Computed values

TiSi2 (Fddd), interstitial N, under 1 bar each of NH3 and H2, if no compound forms / r²SCAN (remark: not checked against measurements) / log10 of the nitrogen solubility (atoms per host atom) at 100 °C: -15.8 / log10 of the nitrogen solubility (atoms per host atom) at 400 °C: -8.3 / log10 of the nitrogen solubility (atoms per host atom) at 800 °C: -4.6
cubic cobalt (#225), bound vacancy–nitrogen pair, FM order, vacancy fraction at its equilibrium value, P_N2 = 1 bar, formation of compound phases not considered / PBEsol on rescaled RPBE geometries (remark: not checked against measurements) / log10 of the nitrogen solubility (atoms per host atom) at 100 °C: -21.4 / log10 of the nitrogen solubility (atoms per host atom) at 400 °C: -13.5 / log10 of the nitrogen solubility (atoms per host atom) at 800 °C: -9.8
cubic ruthenium aluminide (#221), N interstitial defect (N_i), p(NH3) = p(H2) = 1 bar, assuming no compound formation / RPBE on rescaled r²SCAN geometries (remark: not checked against measurements) / log10 of the nitrogen solubility (atoms per host atom) at 100 °C: -19.2 / log10 of the nitrogen solubility (atoms per host atom) at 400 °C: -10.1 / log10 of the nitrogen solubility (atoms per host atom) at 800 °C: -5.6
Mo (Im-3m), interstitial N, under 1 bar each of NH3 and H2, if no compound forms / RPBE on rescaled r²SCAN geometries (remark: the same calculation in r2SCAN missed its lab check on heats of solution) / log10 of the nitrogen solubility (atoms per host atom) at 100 °C: -17.9 / log10 of the nitrogen solubility (atoms per host atom) at 400 °C: -9.1 / log10 of the nitrogen solubility (atoms per host atom) at 800 °C: -4.8